Computed values

r2SCAN+rVV10 gives C11H5AuCl2F5N (#2) an electron effective mass m* of 0.95 m_0.

r2SCAN+rVV10 predicts that Cl8 Ga1 K1 Pu2 (#10) has an electron effective mass m* of 15.00 m_0.